Computed values

r2SCAN gives SrPtIn5 in P4/mmm a Sr-site V_zz of 1.27 ×10²¹ V/m², a η_Q(Sr) of 0.00, a magnitude of e²qQ/h at the Sr site of 9.38 MHz and a highest-frequency Sr NQR line of 1.56 MHz.

r2SCAN predicts that La3RhPd2InSn2 in Amm2 has an In-site V_zz of 4.46 ×10²¹ V/m², a η_Q(In) of 0.49, a magnitude of e²qQ/h at the In site of 83.3 MHz, a highest-frequency In NQR line of 13.6 MHz, a Sn-site V_zz of 10.1 ×10²¹ V/m² and a η_Q(Sn) of 0.99.

r2SCAN gives HfNbCoSi2 in C2/m a Hf-site V_zz of 6.19 ×10²¹ V/m², a η_Q(Hf) of 0.82, a magnitude of e²qQ/h at the Hf site of 504 MHz, a highest-frequency Hf NQR line of 100 MHz, a Nb-site V_zz of -5.86 ×10²¹ V/m² and a η_Q(Nb) of 0.94.

r²SCAN+U predicts that BiMg2MnO6 in Cmcm has a Bi-site V_zz of -38.5 ×10²¹ V/m², a η_Q(Bi) of 0.25, a magnitude of e²qQ/h at the Bi site of 393 MHz, a highest-frequency Bi NQR line of 65.2 MHz, a Mg-site V_zz of 1.69 ×10²¹ V/m² and a η_Q(Mg) of 0.44.

r2SCAN gives MgRh2Al2 in P4/mbm a Mg-site V_zz of 3.00 ×10²¹ V/m², a η_Q(Mg) of 0.00, a magnitude of e²qQ/h at the Mg site of 14.5 MHz, a highest-frequency Mg NQR line of 4.34 MHz, a Rh-site V_zz of -8.05 ×10²¹ V/m² and a η_Q(Rh) of 0.41.

r2SCAN gives Cr2VTe4 in Cm a V-site V_zz of -1.23 ×10²¹ V/m², a η_Q(V) of 0.79, a magnitude of e²qQ/h at the V site of 1.55 MHz and a highest-frequency V NQR line of 0.310 MHz.

r²SCAN+rVV10 predicts that Rb2MnZr3S8 in R3m has a Mn-site V_zz of 0.73 ×10²¹ V/m², a η_Q(Mn) of 0.02, a magnitude of e²qQ/h at the Mn site of 5.86 MHz, a highest-frequency Mn NQR line of 1.76 MHz, a Zr-site V_zz of 2.42 ×10²¹ V/m² and a η_Q(Zr) of 0.02.

r²SCAN+U gives NaMnP2O7 in P2_1 a Na-site V_zz of 0.87 ×10²¹ V/m², a η_Q(Na) of 0.99, a magnitude of e²qQ/h at the Na site of 2.19 MHz, a highest-frequency Na NQR line of 1.26 MHz, a Mn-site V_zz of -4.54 ×10²¹ V/m² and a η_Q(Mn) of 0.15.

r²SCAN+rVV10 gives Ag4Sn2Te5 in R-3m a Sn-site V_zz of 0.99 ×10²¹ V/m² and a η_Q(Sn) of 0.00.

r2SCAN gives Sc4Rh3Al16 in P4/mmm a Sc-site V_zz of 1.17 ×10²¹ V/m², a η_Q(Sc) of 0.58, a magnitude of e²qQ/h at the Sc site of 6.23 MHz and a highest-frequency Sc NQR line of 1.29 MHz.

r2SCAN gives Pd2Pt2Cu in Immm a Pd-site V_zz of 1.35 ×10²¹ V/m², a η_Q(Pd) of 0.95, a magnitude of e²qQ/h at the Pd site of 21.6 MHz, a highest-frequency Pd NQR line of 5.75 MHz, a Cu-site V_zz of -0.82 ×10²¹ V/m² and a η_Q(Cu) of 0.87.

r2SCAN gives Ca2NiIr3Si4 in P-4m2 a Ca-site V_zz of 1.70 ×10²¹ V/m², a η_Q(Ca) of 0.20, a magnitude of e²qQ/h at the Ca site of 1.68 MHz, a highest-frequency Ca NQR line of 0.358 MHz, a Ni-site V_zz of -0.77 ×10²¹ V/m² and a η_Q(Ni) of 0.00.